Calculated properties

initially clean bixbyite In2O3(111) with 6.8 O atoms per nm² each replaced by 2 Cl, 1.78 nm² cell by r2SCAN+rVV10 (remark: a rebuilt layer, which a real surface needn't reach; from a provisional projection) -> mean ICOHP of the intact In–O back bonds before modification, for surface In bonded to 3 Cl of the added atoms -3.13 eV, average In-O back-bond ICOHP after surface modification (unbroken bonds, surface In with 3 added Cl) -3.74 eV
α-quartz SiO2(0001) after exchange of 3.5 O/nm² for Cl at a Cl:O ratio of 2:1, starting from the bare siloxane termination, 1.44 nm² cell by r2SCAN+rVV10 (remark: a rebuilt layer, which a real surface needn't reach; from a provisional projection) -> mean ICOHP of the intact Si–O back bonds before modification, for surface Si bonded to 1 Cl of the added atoms -9.12 eV, average Si-O back-bond ICOHP after surface modification (unbroken bonds, surface Si with 1 added Cl) -8.87 eV
initially bare amorphous InGaZnO4 surface at an adsorbed HBr coverage of 12.0 nm⁻², 1.16 nm² cell by r2SCAN+rVV10 (remark: a rebuilt layer, which a real surface needn't reach; from a provisional projection; one patch of a glass that a learned potential made) -> average ICOHP per intact In–O backbond prior to modification, for raised surface In coordinated to 3 added Br -2.35 eV, ⟨ICOHP⟩ of intact In–O back bonds after modification (lifted surface In carrying 3 added Br) -2.62 eV
clean monoclinic HfO2(-111) surface after O-to-S exchange at 10.7 sites per nm², 1.31 nm² cell by r2SCAN+rVV10 (remark: a rebuilt layer, which a real surface needn't reach; from a provisional projection) -> mean ICOHP of the intact Hf–O back bonds before modification, for surface Hf bonded to 3 S of the added atoms -4.11 eV, average Hf-O back-bond ICOHP after surface modification (unbroken bonds, surface Hf with 3 added S) -4.63 eV
initially bare wurtzite ZnO (10-10) (1.5 nm⁻² O → S), 1.34 nm² cell by r2SCAN+rVV10 (remark: from a provisional projection) -> mean ICOHP of the intact Zn–O back bonds before modification, for surface Zn bonded to 1 S of the added atoms -2.03 eV, average Zn-O back-bond ICOHP after surface modification (unbroken bonds, surface Zn with 1 added S) -2.01 eV
(010)-oriented β-Ga2O3 with a hydroxylated surface (5.8 bridging and 5.8 terminal OH per nm²), treated with HCl to an adsorbed density of 4.4 nm⁻², 1.37 nm² cell by r2SCAN+rVV10 (remark: from a provisional projection) -> mean ICOHP of the intact Ga–O back bonds before modification, for surface Ga bonded to 1 Cl of the added atoms -4.82 eV, average Ga-O back-bond ICOHP after surface modification (unbroken bonds, surface Ga with 1 added Cl) -4.65 eV
initially bare anatase TiO2(101), after replacing 2.6 O per nm² by S, 1.16 nm² cell by r2SCAN+rVV10 (remark: from a provisional projection) -> mean ICOHP of the intact Ti–O back bonds before modification, for surface Ti bonded to 1 S of the added atoms -4.08 eV, average Ti-O back-bond ICOHP after surface modification (unbroken bonds, surface Ti with 1 added S) -4.20 eV